Crystal  Symmetry  Case  Method  Remark  Electron effective mass m* [mₑ]
GeSiO4  C2, monoclinic  +1.5% [001] uniaxial strain  GLLB-SC  -  0.71
In2SeS  R3m, rhombohedral  -  PBE+D3(BJ)  -  0.11
KTlF4  I4/mcm, tetragonal  -  PBEsol+D3(BJ)  -  0.70
TiSn3O8  I-42m, tetragonal  -  vdW-DF-cx  -  0.32
GeSi11  P3m1, trigonal  -  PBEsol  -  0.27
SnF4  I4/mmm, tetragonal  (001) in-plane biaxial strain of +1.6%  LDA  -  0.55
ScAlN2  P3m1  -  GLLB-SC  -  0.33
CdSn5O6  Cm  -  rVV10  -  0.46
CsPt2Se3  R-3m, rhombohedral  -  PBE  -  0.41
BaAl2ZrO6  R32  -  vdW-DF  -  1.61
Ta3NbO10  Amm2, orthorhombic  (001) in-plane biaxial strain of -2.4%  PBE  -  1.09
SnTi2SiO8  Cmm2, orthorhombic  -  PBEsol  -  1.54
HfZrSi2O8  Pm, monoclinic  -  SCAN  doubtful  2.01
SrPbTiSnO6  Pmmm  at 2.5 GPa  r2SCAN  doubtful  1.16
InGaSSe  -  nanosheet, biaxial in-plane strain ε = +0.5%  r2SCAN  -  0.22
In5Cl9  R-3c, rhombohedral  pressure: 1.5 GPa  revTPSS  -  0.61
InGaS2  P-3m1, trigonal  -  LDA  -  0.14
GaAl2Sb3  Imm2, orthorhombic  +2.25% [010] uniaxial strain  mBJ  doubtful  0.22
B6N5As  Cm, monoclinic  -  PBEsol  doubtful: the gap is so narrow that the bands may be inverted  0.43
AuCl  -  nanosheet, biaxial in-plane strain ε = +0.5%  PBE+D3  -  2.57
ScIn2GaO6  R3  -  PBEsol  -  0.27
TiSiC2  P63mc  -  PBE  -  0.36
BaCaHfZrO6  F-43m, cubic  in the SrCaHfZrO6 lattice  PBEsol  -  0.48
Sc2InGaO6  R3, rhombohedral  -  AM05  -  0.38